Simulation summary

When MgLuPdAg (space group F4̄3m, no. 216) is calculated with SevenNet-0 (machine-learned potential), the bulk modulus K is 76 GPa.

We ran hybrid DFT (HSE06) on HfSnO₄ (space group Cmmm, no. 65) (-2.25% equibiaxial strain in (100)) and found that its computed band gap is 4.35 eV.

We ran DFT (PBEsol) on MgZn5Te6 (space group P3m1) (+1.6% biaxial strain in the (10-10) plane, other dimensions held) (remark: without LO-TO splitting) and found that its highest-frequency Γ mode without LO–TO splitting is 273 1/cm.

We ran hybrid DFT (HSE06) on BaCaSiBi (space group Pmmm, no. 47) and found that its V/N is 31.0 Å3/atom.